DFT results

A neutral Y antisite on the In site (Y_In) in YSc2InN4 in I-4m2 (32-atom simulation cell, with respect to the elemental phases) was studied in PET-OMat-S (machine-learned potential), where its formation energy equals -4.14 eV.
Within PET-MAD-S 1.6 (machine-learned potential), ordered Ge0.5SiSn0.5C in I-4m2 is found to have a volume of 15.3 Å3/atom.
Within DFT-PBEsol, beta-mercuric sulfide is found to have an a of 5.885 Å, a ρ of 7.582 g/cm³, an average nearest-neighbor distance of 2.548 Å and a shortest interatomic contact of 2.548 Å. As measured, it has a = 5.853 Å (metacinnabar) and a density of 7.7 g/cm³ (zincblende, 300 K).
Within DFT-PBE, the hcp hafnium (10-10) surface in P63/mmc (13.7 Å thin film) is found to have an average DOS within approximately ±0.2 eV of the Fermi level of 1.165 states/eV per atom.
Within PBE+D3(BJ), a free-standing 2D crystal of HfPt2SSe5 in Cm (2-layer) (remark: doubtful: the cells may differ in a second way, such as a distortion that only some of them made, so their differences needn't come from the stated change) is found to have a VBM depth below vacuum of 5.27 eV.
Within MACE-MPA-0 (machine-learned potential), ordered CeP0.5As0.5 in R-3m is found to have a C44 of 63.58 GPa, a Poisson's ratio (Voigt–Reuss–Hill average) of 0.214, a polycrystalline longitudinal sound velocity of 4.472 km/s, a transverse elastic wave velocity in the polycrystal of 2.698 km/s and a Debye characteristic temperature from elastic data of 302.2 K.
CuPt-type In0.5Ga0.5P was studied in DFT-PBE, where its volume equals 23.6 Å3/atom.
the R8 tin (11-20) surface (H-capped slab of thickness 7.0 Å) was studied in DFT-PBEsol, where its electron affinity equals 4.00 eV.